DFT results

We ran r2SCAN on orthorhombic Zn5Ga12O2N14 (Imm2) and found that its bulk modulus B0 is 105 GPa.
We ran r2SCAN on Be2Si2C3 (I-4m2) and found that its bulk modulus B0 is 221 GPa.
We ran r2SCAN+rVV10 on rhombohedral ZnIn (R-3m) and found that its bulk modulus B0 is 59 GPa.
We ran r2SCAN+rVV10 on Li3Ti4PdPt3In3Sn (R3m) and found that its bulk modulus B0 is 134 GPa.
When tetragonal Dy2InGe2 (P4/mbm) is calculated with r2SCAN, the bulk modulus B0 is 75 GPa.
We ran r2SCAN+rVV10 on CdZn2As2 (I41/acd) and found that its bulk modulus B0 is 65 GPa.
When SbAsS3 (P21) is calculated with r2SCAN+rVV10, the bulk modulus B0 is 15 GPa.
When monoclinic vanadium oxysulfate (C2) is calculated with r2SCAN+U, the bulk modulus B0 is 52 GPa.